Computed values

rev-vdW-DF2 predicts that FeYB in P4/nmm, no. 129 has a density of states N(E) averaged over approximately EF ± 0.2 eV of 1.014 states/eV per atom, a spin polarization around the Fermi energy of -20.24 % and a highest spin moment of any atom of 0.748 μ_B.
GGA-PBEsol predicts that the (10-10) surface of Y3AsS2 in P-3m1 (13.6 Å film) has a density of states N(E) averaged over approximately EF ± 0.2 eV of 0.427 states/eV per atom.
GGA-PBEsol gives a (100)-oriented surface of Ni₆SbTe₂ in I4mm, no. 107 (7.5 Å film) a density of states N(E) averaged over approximately EF ± 0.2 eV of 0.883 states/eV per atom.
r²SCAN predicts that Fe₂NpSi₂ in I4/mmm, no. 139 (remark: doubtful: it relaxed to a cell whose proportions differ from the given one's by over 8%) has a density of states N(E) averaged over approximately EF ± 0.2 eV of 0.467 states/eV per atom, a spin polarization around the Fermi energy of 33.04 % and a highest spin moment of any atom of 3.529 μ_B.
GGA-PBEsol gives a (010)-oriented surface of NiPd₂Te₂ in Ibam, no. 72 (22.5 Å film) a density of states N(E) averaged over approximately EF ± 0.2 eV of 0.539 states/eV per atom.
GGA-PBEsol predicts that a (100)-oriented surface of Cu₃Pt₄ in I4/mmm, no. 139 (6.8 Å film) has a density of states N(E) averaged over approximately EF ± 0.2 eV of 0.958 states/eV per atom.
HISS+SOC predicts that a (10-10)-oriented surface of Ga₂Co₂Ge in P-3m1, no. 164 (6.8 Å film) (remark: doubtful: the cells may be in different spin or electronic states, so their differences needn't come from the stated change) has a density of states N(E) averaged over approximately EF ± 0.2 eV of 0.413 states/eV per atom.
HSE predicts that a (100)-oriented surface of CuPd₃Fe in Cmcm, no. 63 (3.9 Å film) (remark: doubtful: the cells may be in different spin or electronic states, so their differences needn't come from the stated change) has a density of states N(E) averaged over approximately EF ± 0.2 eV of 0.292 states/eV per atom, a spin polarization around the Fermi energy of -1.14 % and a highest spin moment of any atom of 3.764 μ_B.
r2SCAN+SOC gives a (10-10)-oriented surface of Sn₂Sc₆Si in P-62m, no. 189 (19.9 Å film) a density of states N(E) averaged over approximately EF ± 0.2 eV of 1.271 states/eV per atom.
HSE gives a (101)-oriented surface of Rh₃TiHf₂ in P4/mmm, no. 123 (8.8 Å film) a density of states N(E) averaged over approximately EF ± 0.2 eV of 0.598 states/eV per atom.
r²SCAN gives a (100)-oriented surface of Pd₂ThGe₂ in I4/mmm, no. 139 (6.4 Å film) a density of states N(E) averaged over approximately EF ± 0.2 eV of 0.593 states/eV per atom.
GGA-PBEsol gives a (110)-oriented surface of Pt₂CoFe₂Mn in P4mm, no. 99 (3.7 Å film) a density of states N(E) averaged over approximately EF ± 0.2 eV of 1.116 states/eV per atom, a spin polarization around the Fermi energy of -41.67 % and a highest spin moment of any atom of 3.551 μ_B.